DFT results

According to LDA, a neutral Te-on-Sc antisite (TeSc) (next to 3 As and 3 Te) in As2 Sc3 Te1 (P63/mmc) (simulation box of 48 atoms) has a mean density of states in a window of roughly ±0.4 eV centred on EF of 0.346 states/eV per atom.

At the AM05 level, Ge2 Sb1 Te4 (P-1) shows a mean density of states in a window of roughly ±0.4 eV centred on EF of 0.353 states/eV per atom.

According to LDA, C incorporated on the O sublattice (CO) in La5 O1 Sn3 (P63/mcm) (site fraction 1/4) has a mean density of states in a window of roughly ±0.4 eV centred on EF of 0.724 states/eV per atom.

According to BEEF-vdW, a substitutional bismuth impurity at the aluminum site (site 1 of 2) in D022 vanadium trialuminide (substituted fraction x = 1/27) (remark: doubtful: the average over energy may be far from the value at the Fermi level itself, and can even change the other way) has a mean density of states in a window of roughly ±0.4 eV centred on EF of 0.444 states/eV per atom.

At the HSE06 level, Ag1 Au1 Zr6 (I4/mmm) shows a mean density of states in a window of roughly ±0.4 eV centred on EF of 0.672 states/eV per atom.

According to MS1, a neutral Si monovacancy (VSi) (site 2 of 2) in Ba1 Mg2 Si2 Sr1 (P4mm) (simulation box of 24 atoms) has a mean density of states in a window of roughly ±0.4 eV centred on EF of 0.341 states/eV per atom.

At the PBEsol level, Cu2 Ni5 Pd1 Pt4 (I4mm) shows a mean density of states in a window of roughly ±0.4 eV centred on EF of 1.387 states/eV per atom, a spin polarization P close to the Fermi level of -31.83 %, a G_Hill of 90.57 GPa, an E_VRH of 239.8 GPa, a highest zone-center phonon frequency of the computed cell of 262.2 1/cm and a maximum atom-resolved spin moment of 0.746 Bohr magnetons.

According to r2SCAN, Ag12 Ba1 (C2/m) (remark: doubtful) has a mean density of states in a window of roughly ±0.4 eV centred on EF of 0.264 states/eV per atom.